Calculated properties

YOs intermetallic (P63/mmc) | DFT (PBEsol) | DOS within ~0.2 eV of EF: 0.372 states/eV per atom | mean carrier speed at the Fermi energy: 7.404 10⁵ m/s | Voigt–Reuss–Hill shear modulus: 48.79 GPa | Young's modulus (Voigt–Reuss–Hill average): 129.3 GPa | C11: 167.5 GPa | C12: 81.12 GPa